Simulation summary

Task: estimate the PBEsol + Landauer transport result for 15.6 O atoms per nm² between two hcp Ru(10-10) crystals (listed from the bottom up, close-packed rows parallel) (remark: the same calculation in r2SCAN missed its lab check on sharp joins of pure metals; an idealized interface).
Answer: RA 1.31 fΩ m², average probability of electron reflection 64.9 % and G/A (Landauer) 0.4939 ×10¹⁵ S/m²

Q: What does r²SCAN-D4//ωB97X-D3(BJ) give for the gas-phase dissociative electron attachment e⁻ + BH(NEtMe) → BH⁻ + NEtMe (remark: not checked against measurements)?
A: The thermochemical threshold Eth(0 K) is 4.38 eV.

Q: What does CCSD(T)//ωB97X-D3(BJ) give for the gas-phase ligand-exchange reaction MoF6 + BCl3 → MoClF5 + BCl2F (remark: not checked against measurements; its basis overbinds saddles with such heavy atoms, so the barrier is probably too low)?
A: The H(TS) − ΣH(isolated starting reactants) at 298 K for step 2 of 2 on the singlet path is 39.0 kJ mol⁻¹.

Task: estimate the RPBE//rev-vdW-DF2 result for AlH3(ads) on CoAl(110) with Al/Co termination (remark: the same calculation in rev-vdW-DF2 missed its lab check on binding energies).
Answer: G_ads (harmonic), 10 Pa, 200 °C -1.95 eV, G_ads (harmonic), 10 Pa, 300 °C -1.72 eV and G_ads (harmonic), 10 Pa, 400 °C -1.50 eV